Simulation summary

C3GeSi4 (space group #215) by PET-MAD-S 1.6 (machine-learned potential) -> maximum zone-centre vibrational frequency of the computational cell 704.2 cm-1, mixing energy relative to SiGe and SiC in the F-43m structure 417.4 meV/atom
NaSScTe (space group #160), (11-20) face, d_slab = 6.0 Å by PBE -> theoretical direct gap Eg,dir 0.984 eV